* atomic Cl adsorbed on Si-terminated C49-TiSi2(021) (axes a < c < b): rev-vdW-DF2 nearest-neighbour Cl_ads–Si_surf distance 2.18 angstrom, nearest-neighbour Cl_ads–Ti_surf distance 2.57 angstrom